Calculated properties

gas-phase insertion transition state [SiH2I2···GeH2]‡ leading to GeH3SiHI2, reaction path with 2S+1 = 1 | ωB97X-D3(BJ) | magnitude of the imaginary frequency 32 cm-1 | Si-H distance (additional bond between the two reactants) 1.51 Å | Si-H Mayer bond order (additional bond between the two reactants) 0.73 | total Hirshfeld charge on the first reactant's atoms 0.04 e
transition state at which SiH2Cl2 silylates Ti(N(CH3)2)4 in the gas phase, yielding Ti(N(CH3)2)3(SiHCl2) + HN(CH3)2, step 1 of 2 on the singlet surface | ωB97X-D3(BJ) | magnitude of the imaginary frequency 1183 cm-1 | total Hirshfeld charge on the first reactant's atoms 0.32 e